[r²SCAN] Co₃BeGa₂ (No. 123): mean atomic volume = 10.5 A^3/atom
[LAK] Na₅ZnSiP (No. 25): mean atomic volume = 20.9 A^3/atom
[r²SCAN+U] Li₇Co₄O₁₁ (No. 1): mean atomic volume = 7.9 A^3/atom
[r²SCAN] Sc2FeIr3 (P63/mmc): mean atomic volume = 16.1 A^3/atom